Computed values

Within r²SCAN+rVV10, one H2O molecule in amorphous GeO2 (at one cell's lowest site, centred 2.4 Å from the nearest atom of the undisturbed glass, closest contact H to O 1.77 Å, at rest) (remark: a learned potential made the glass) is found to have a highest harmonic vibrational wavenumber of the guest in the rigid glass of 3760 cm-1, a 2nd highest guest harmonic frequency in the frozen-host approximation of 3330 cm-1, a 3rd highest harmonic frequency of the guest (host atoms fixed) of 1590 cm-1, a 4th highest harmonic vibrational wavenumber of the guest in the rigid glass of 850 cm-1, a 5th highest harmonic vibrational wavenumber of the guest in the rigid glass of 590 cm-1 and a 6th highest harmonic vibrational wavenumber of the guest in the rigid glass of 410 cm-1. One triplet O2 molecule in amorphous La2Si2O7 (at one cell's lowest site, centred 2.67 Å from the nearest atom of the undisturbed glass, closest contact O to O 2.65 Å, at rest) was studied in r²SCAN+rVV10 (remark: a learned potential made the glass; the search can miss sites where the gas takes an electron or reacts), where its highest harmonic vibrational wavenumber of the guest in the rigid glass equals 1600 cm-1, its 2nd highest guest harmonic frequency in the frozen-host approximation equals 190 cm-1, its 3rd highest harmonic frequency of the guest (host atoms fixed) equals 180 cm-1, its 4th highest harmonic vibrational wavenumber of the guest in the rigid glass equals 140 cm-1, its 5th highest harmonic vibrational wavenumber of the guest in the rigid glass equals 130 cm-1 and its 6th highest harmonic vibrational wavenumber of the guest in the rigid glass equals 110 cm-1. Within r²SCAN+rVV10, one Cl2 molecule in non-crystalline TiSi₂O₆ (static geometry at the minimum-energy site of one simulation cell, centre 3.08 Å from the closest atom of the guest-free glass, closest contact Cl···Ti = 2.97 Å) (remark: a learned potential made the glass; for the intact gas, which may also react with the glass) is found to have a highest harmonic vibrational wavenumber of the guest in the rigid glass of 540 cm-1, a 2nd highest guest harmonic frequency in the frozen-host approximation of 110 cm-1, a 3rd highest harmonic frequency of the guest (host atoms fixed) of 90 cm-1, a 4th highest harmonic vibrational wavenumber of the guest in the rigid glass of 80 cm-1, a 5th highest harmonic vibrational wavenumber of the guest in the rigid glass of 60 cm-1 and a 6th highest harmonic vibrational wavenumber of the guest in the rigid glass of 40 cm-1. Within r²SCAN+rVV10, one NH3 molecule in amorphous GeSe2 (at one cell's lowest site, centred 1.65 Å from the nearest atom of the undisturbed glass, closest contact N to Ge 2.00 Å, at rest) (remark: a learned potential made the glass; bonds of the glass change) is found to have a highest harmonic vibrational wavenumber of the guest in the rigid glass of 3390 cm-1, a 2nd highest guest harmonic frequency in the frozen-host approximation of 3320 cm-1, a 3rd highest harmonic frequency of the guest (host atoms fixed) of 3060 cm-1, a 4th highest harmonic vibrational wavenumber of the guest in the rigid glass of 1590 cm-1, a 5th highest harmonic vibrational wavenumber of the guest in the rigid glass of 1560 cm-1 and a 6th highest harmonic vibrational wavenumber of the guest in the rigid glass of 1340 cm-1. Within r²SCAN+rVV10, one Ar atom in amorphous MgSiO3 (at one cell's bottleneck, in a ring of 5 Mg, 2 Si and 7 O atoms, centred 1.27 Å from the nearest atom of the undisturbed glass, closest contact Ar to O 2.48 Å, at the transition state) (remark: a learned potential made the glass; bonds of the glass change) is found to have a highest harmonic vibrational wavenumber of the guest in the rigid glass of 280 cm-1 and a 2nd highest guest harmonic frequency in the frozen-host approximation of 200 cm-1. Within r²SCAN+rVV10, one He atom in non-crystalline SnO₂ (at one cell's bottleneck, in a ring of 5 Sn and 5 O atoms, centred 1.83 Å from the nearest atom of the undisturbed glass, closest contact He to O 2.13 Å, at the transition state) (remark: a learned potential made the glass) is found to have a highest harmonic vibrational wavenumber of the guest in the rigid glass of 640 cm-1 and a 2nd highest guest harmonic frequency in the frozen-host approximation of 540 cm-1. One H2 molecule in non-crystalline GeSe (at one cell's bottleneck, in a ring of 9 Ge and 4 Se atoms, centred 1.89 Å from the nearest atom of the undisturbed glass, closest contact H to Ge 2.56 Å, at the transition state) was studied in r²SCAN+rVV10 (remark: a learned potential made the glass; a lower path may be missing), where its highest harmonic vibrational wavenumber of the guest in the rigid glass equals 4250 cm-1, its 2nd highest guest harmonic frequency in the frozen-host approximation equals 740 cm-1, its 3rd highest harmonic frequency of the guest (host atoms fixed) equals 350 cm-1, its 4th highest harmonic vibrational wavenumber of the guest in the rigid glass equals 290 cm-1 and its 5th highest harmonic vibrational wavenumber of the guest in the rigid glass equals 120 cm-1. One Ne atom in amorphous Al3O3N (at one cell's lowest site, centred 2.18 Å from the nearest atom of the undisturbed glass, closest contact Ne to Al 2.27 Å, at rest) was studied in r²SCAN+rVV10 (remark: a learned potential made the glass), where its highest harmonic vibrational wavenumber of the guest in the rigid glass equals 280 cm-1, its 2nd highest guest harmonic frequency in the frozen-host approximation equals 220 cm-1 and its 3rd highest harmonic frequency of the guest (host atoms fixed) equals 140 cm-1.